{"compound": "HgCdTe2", "space_group": "R3m", "system": "interstitial F", "method": "r2SCAN+rVV10", "interstitial fluorine binding energy [eV]": 2.29, "relaxation volume of one F interstitial [Å³]": -4.7, "Δμ_tot of the cell upon incorporation of a single F atom [μ_B]": 0.00}
{"compound": "NiNb2P", "space_group": "P21/m", "method": "r²SCAN", "remark": "−2.02 eV on another face", "r²SCAN ΔE_ads(N) [eV]": -2.33}
{"compound": "ScLa3O", "space_group": "Pm-3m", "system": "(1 0 0) facet", "method": "r²SCAN", "remark": "on the LaSc side of (100), next to La and Sc", "dissociative chemisorption energy of H2 with fragments on neighbouring sites at the r²SCAN level [eV]": -1.59}
{"compound": "Sr15Cu8ZnIr8O48", "space_group": "P1", "method": "r2SCAN+U", "magnetic moment per atom [μB/atom]": 0.00}
{"compound": "Ta2NbC2", "space_group": "C2/c", "system": "(10-1) surface", "method": "r²SCAN", "γ_surf [J/m^2]": 2.28}
{"compound": "CuSn2As3", "space_group": "Cc", "system": "(11-1) surface", "method": "RPBE", "γ_surf [J/m^2]": 0.37}
{"compound": "AgIn8As7S32", "space_group": "P1", "method": "r2SCAN+rVV10", "mean atomic volume [Å³ per atom]": 25.2}
{"compound": "O-phase AlNbTi2", "system": "(1 1 0) facet", "method": "r²SCAN", "ΔE_ads of undissociated H2O at the r²SCAN level [eV]": -1.04}
{"compound": "Bi8NiAl7B16O48", "space_group": "C2", "method": "r²SCAN", "remark": "the magnetic order is undecided", "highest magnetic moment on any atom [μ_B]": 1.93, "magnetisation μ_0M [T]": 0.03, "E(lowest non-FM order) − E(FM) [meV per magnetic atom]": 0.0}
{"compound": "SnIn2PdBa", "space_group": "I4mm", "method": "r²SCAN", "bulk modulus B [GPa]": 57}
{"compound": "Zn12Mg11SrSe24", "space_group": "Pm", "method": "HSEsol", "calculated bandgap energy [eV]": 2.83}
{"compound": "BaV2O6", "space_group": "C222", "method": "DD-r2SCANH with spin-orbit coupling", "energy by which the lowest direct gap exceeds the band gap with the DD-r2SCANH functional [eV]": 0.07}
{"compound": "olivine-type Mg2GeSe4", "method": "HSE06", "calculated bandgap energy [eV]": 2.43, "measured": "band gap 2.02 eV (orthorhombic, single crystal)"}
{"compound": "Zr3GeSi", "space_group": "Cmmm", "system": "(131) surface", "method": "r²SCAN", "remark": "on (131), O next to Zr, H to Ge and Zr", "r2SCAN H2O* dissociation barrier [eV]": 0.18, "DFT-r2SCAN transition-state energy for bond cleavage in H2O [eV]": -1.141}
{"compound": "Re3Se4Br", "space_group": "P21/c", "method": "r2SCAN+rVV10", "formation energy from the elements [eV atom⁻¹]": -0.50}
{"compound": "CdCuAgSiS4", "space_group": "I-4", "system": "neutral vacancy on the sulfur sublattice, S-rich", "method": "r²SCAN", "defect formation enthalpy ΔH_f [eV]": 2.54}